DFT results

## Pt5Zn2 (Ibam)
r²SCAN results
volume: 15.1 Å³/atom

## Ag4PbMg7Ga4Se16 (P-4)
r²SCAN results
volume: 26.3 Å³/atom